Calculated properties

breakup of a free As(CF$_{3}$) molecule into atomic arsenic and CF$_{3}$⁻ on electron capture by ωB97M-V//ωB97X-D3(BJ) (remark: not checked against measurements) => thermodynamic threshold energy at 0 K 0.57 eV
H$_{2}$O$_{2}$/Cu(111), clean surface, coverage 1.14 per nm², reacted: split into 2 × OH (on Cu), 1 O-O bond opened by vdW-DF2 (remark: the same calculation in r2SCAN+rVV10 missed its lab check; other products may be lower) => energy of reactive adsorption from the gas phase, negative for exothermic adsorption -3.49 eV
dissociative electron attachment to gas-phase H$_{2}$NCH$_{2}$CH$_{2}$NH$_{2}$ yielding CH$_{2}$NH$_{2}$⁻ + CH$_{2}$NH$_{2}$, parent molecule: ethylenediamine by ωB97M-V//ωB97X-D3(BJ) (remark: not checked against measurements) => thermodynamic threshold energy at 0 K 3.70 eV
gas-phase abstraction reaction of H atoms with SiHCl$_{3}$ to give SiHCl$_{2}$ and HCl by ωB97X-D3(BJ) => new H–Cl bond length in the second product 1.28 Å, MBO of the newly formed H–Cl bond in product 2 0.99
hydrogen interstitial defect in a-Ga-Zn-O, Ga/Zn = 2/1, 168-atom sample no. 4, Fermi level at the conduction band minimum, against ½H2 by r²SCAN (remark: a learned potential made the glass; not checked against measurements) => minimum formation energy among the sites for charge +1 -0.78 eV, formation energy at the most stable site in charge state -1 (hydride only at charge -1) 0.23 eV
gaseous Fe(OH), name: hydroxoiron by r2SCAN-D4//ωB97X-D3(BJ) (remark: not checked against measurements; a ground state's spin is unsure) => IP_vert 7.75 eV, adiabatic IP 7.64 eV, vertical EA 1.12 eV, EA_adiab 1.19 eV
Hg substituting for Al at the Σ5 (210)[001] symmetric tilt grain boundary in fcc Al, one Hg atom per 0.18 nm² of boundary, pulled along its normal at 0 K with the lateral lattice held, 32-site bicrystal 4.0 Å across at its narrowest with boundaries 15 Å apart, strain counted from the clean bicrystal's length by r²SCAN => distance between the Al-Al neighbours that the load stretches most (at the highest stress) 3.09 Å, radius of the largest void, to the nearest nucleus (at the highest stress) 2.6 Å, largest lateral slip between neighbouring atoms (at the highest stress) 0.1 Å
W (110), bare, MoOCl4 adsorbed on a full inhibitor layer of 3-hexyne (bound by hexyne → C6H9* + ½ H2; 3.4 per nm²), less one molecule per cell,, 1.48 nm² cell, gas at 10 Pa by transition-state theory on optB88-vdW//r2SCAN+rVV10 (remark: not checked against measurements; with estimated vibrations) => log10 of the equilibrium fractional coverage of the molecular (non-dissociated) precursor state at 400 °C, ignoring its reactions 0.0
gas-phase reaction Ru(iPr-amd)2(CO)2 + H2 → RuH(iPr-amd)(CO)2 + HiPr-amd, iPr-amd: N,N'-diisopropylacetamidinato by PBE0-D3(BJ) (remark: not checked against measurements; oxidative addition wasn't searched) => enthalpy of activation at 298 K (one step, relative to separated reactants) 116.5 kJ mol⁻¹, entropy of activation at 298 K and 1 bar (elementary step, from separated reactants) -123 J/(mol K)
indium gallium oxide (amorphous, 1 In per 1 Ga), In atom (neighbours O at 2.08, 2.18, 2.20, 2.31 and 2.34 Å; H at 1.81 Å; nearest metal Ga at 3.10 Å; 1.81 Å from the defect) at an O vacancy holding one H (charge +1; as H on metal; the missing O was bonded to 3 In; nearest metals In at 2.0 Å, In at 2.2 Å, In at 2.5 Å, Ga at 3.4 Å and In at 3.4 Å) by HSE06 ΔSCF on r2SCAN geometries (remark: not checked against measurements; a learned potential made the glass; without the cell's charged background, about 0.2 eV higher per unit of positive charge) => ΔE$_{B}$(In 3d) with respect to the pristine-film In average 0.32 eV
Ta-doped SnO$_{2}$ (P42/mnm, 6.25% of Sn sites substituted, 1.7×10²¹ cm⁻³), periodic array of neutral dopants, at the undoped r2SCAN lattice, no spin-orbit coupling by HSE06 on r2SCAN geometries (remark: not checked against measurements) => electron–dopant coupling strength (RMS matrix element × cell volume, Δk = 0.82 Å⁻¹, 1.90 eV from the CB edge) 48 eV Å³
gas-phase dissociative electron attachment e⁻ + InMe2(Me-amd) → InMe(Me-amd) + CH3⁻, Me-amd: N,N'-dimethylacetamidinato by B2GP-PLYP-D3(BJ)//ωB97X-D3(BJ) (remark: not checked against measurements) => thermodynamic threshold energy at 0 K 2.78 eV